Computed values

* Al6Cu2Ru (space group P-3m1, No. 164): PBE density of states within about 0.2 eV of the Fermi energy 0.392 states/eV per atom
* FePSe3 (space group R-3, No. 148): LDA (remark: doubtful) density of states within about 0.2 eV of the Fermi energy 0.585 states/eV per atom
* CuAl2 (space group P-3m1, No. 164), (0001)-oriented surface, 18.7 Å film: PBEsol density of states within about 0.2 eV of the Fermi energy 0.394 states/eV per atom
* Hf5ZrN6 (space group C2/m), (100) surface, 6.8 Å film: PBEsol density of states within about 0.2 eV of the Fermi energy 0.348 states/eV per atom
* 2H-NbS2, 2D slab, 3 layers: optB88-vdW density of states within about 0.2 eV of the Fermi energy 0.912 states/eV per atom
* PdCoMn2 (space group P4/mmm, No. 123), (110)-oriented surface, 8.3 Å film: r2SCAN density of states within about 0.2 eV of the Fermi energy 0.414 states/eV per atom, spin polarisation in the vicinity of the Fermi level -14.98 %, max. atomic spin moment m_s 3.979 μ_B
* TiFeSb (space group F-43m), (110) surface, 4.2 Å film: BLYP density of states within about 0.2 eV of the Fermi energy 0.784 states/eV per atom, spin polarisation in the vicinity of the Fermi level -66.35 %, max. atomic spin moment m_s 1.012 μ_B
* NiCoFe2 (space group Pmmm, No. 47), (110)-oriented surface, 8.2 Å film: PBE density of states within about 0.2 eV of the Fermi energy 1.167 states/eV per atom, spin polarisation in the vicinity of the Fermi level -71.81 %, max. atomic spin moment m_s 2.809 μ_B
* omega-Ti: PBE density of states within about 0.2 eV of the Fermi energy 0.977 states/eV per atom, avg. Fermi velocity v_F 2.144 10⁵ m/s
* Rh, (111)-oriented film, about 11 Å thick: SCAN density of states within about 0.2 eV of the Fermi energy 1.433 states/eV per atom
* Ni (space group Fm-3m), (001) surface, 10.4 Å film: PBEsol density of states within about 0.2 eV of the Fermi energy 1.671 states/eV per atom, spin polarisation in the vicinity of the Fermi level -79.94 %, max. atomic spin moment m_s 0.717 μ_B
* MoNbZr2C4 (space group C2/m, No. 12), (010)-oriented surface, 4.8 Å film: r2SCAN density of states within about 0.2 eV of the Fermi energy 0.447 states/eV per atom